Simulation summary

Formula & Space group & Theory & Formation energy [eV atom⁻¹] \\
\hline
TiGe$_{2}$O$_{6}$ & C2 & GGA-PBEsol & -2.08 \\